Computed values

| formula | space group | method | result |
|---|---|---|---|
| Ca3Rh2Zn3 | Cmcm | r²SCAN | Bader volume averaged over Ca sites 14.9 Å³; Bader volume averaged over Rh sites 28.1 Å³; Bader volume averaged over Zn sites 22.5 Å³ |
| Ir5Mn | Cmmm | r²SCAN | Ir–Ir nearest-neighbor distance 2.71 Å; shortest Mn–Ir bond length 2.71 Å |
| AlIr5Nb4 | P4/mmm | r²SCAN | colour parameter L* 79; a* -3; CIELAB yellow-blue coordinate b* -2; chroma C* 4 |
| Ba4Si3Br2 | P21/c | r2SCAN+rVV10 | density of states effective mass for electrons 6.6 mₑ; CB effective density of states at 300 K 4.3e+20 per cm³; spacing of the two lowest CBs 0.00 eV; hole effective mass 1.3 mₑ; density of states effective mass of holes 2.4 mₑ; effective density of states at the valence band edge at 300 K 9.3e+19 per cm³ |